Simulation summary

clean (110) surface of molybdenum, reaction [C5H4N]* + Mo(PhEt)2 → [C5H4N]Mo(PhEt)* + PhEt (Mo(PhEt)2 = bis(ethylbenzene)molybdenum) at a full inhibitor layer of pyridine (bound by pyridine → C5H4N* + ½ H2; 4.6 per nm²), 1.54 nm² cell, gas at 10 Pa / transition-state theory on r2SCAN+rVV10 (remark: not checked against measurements; a structure isn't fully relaxed; from a constrained structure, not a true saddle; with estimated vibrations) / log10 of the prefactor of the reaction from the adsorbed state in s⁻¹ (250 °C) 12.5 / log10 of the rate constant of the reaction from the adsorbed state in s⁻¹ (250 °C) -14.4
clean (111) surface of copper, reaction AlMe2(OiPr) → AlMe(OiPr)* + Me* (AlMe2(OiPr) = isopropoxodimethylaluminium) at a full inhibitor layer of butanethiol (bound by BuSH → C4H9S* + ½ H2; 6.1 per nm²), less one molecule per cell,, 1.48 nm² cell, gas at 10 Pa / transition-state theory on r2SCAN+rVV10 (remark: not checked against measurements; with estimated vibrations) / log10 of the prefactor of the reaction from the adsorbed state in s⁻¹ (250 °C) 13.1 / log10 of the rate constant of the reaction from the adsorbed state in s⁻¹ (250 °C) 0.2
amorphous Si$_3$N$_4$ surface with 4.3 NH$_2$ nm⁻² and 4.3 NH nm⁻², reaction [C2H2N3]* + HfCl4 → Cl* + [C2H2N3]HfCl3 at a full inhibitor layer of 1,2,4-triazole (bound by triazole + NH2* → C2H2N3* + NH3; 3.4 per nm²), 1.16 nm² cell, gas at 10 Pa / transition-state theory on r2SCAN+rVV10 (remark: not checked against measurements; its edge-sharing tetrahedra may be unusually reactive; one patch of a glass that a learned potential made; the slab has a lower form; with estimated vibrations) / log10 of the prefactor of the reaction from the adsorbed state in s⁻¹ (250 °C) 12.8 / log10 of the rate constant of the reaction from the adsorbed state in s⁻¹ (250 °C) -10.1
hydroxylated monoclinic ZrO$_2$($\bar{1}$11) with 4.5 bridging OH nm⁻², reaction [C5H7O2]* + Ru(EtCp)2 → EtCp* + [C5H7O2]Ru(EtCp)* (Ru(EtCp)2 = bis(ethylcyclopentadienyl)ruthenium) at a full inhibitor layer of acetylacetone (enol) (bound by Hacac + OH* → C5H7O2* + H2O; 3.0 per nm²), 1.33 nm² cell, gas at 10 Pa / transition-state theory on r2SCAN+rVV10 (remark: not checked against measurements; from a constrained structure, not a true saddle; with estimated vibrations) / log10 of the prefactor of the reaction from the adsorbed state in s⁻¹ (250 °C) 12.5 / log10 of the rate constant of the reaction from the adsorbed state in s⁻¹ (250 °C) -44.9